Simulation summary

Formula & Symmetry & Theory & Result \\
\hline
Sc2Ni6B & Fm-3m & r2SCAN meta-GGA & E$_f$ -0.49 eV/atom \\
orthorhombic CuGeO3 & Pmma & r2SCAN meta-GGA & G 29 GPa; modulus of elasticity 72 GPa \\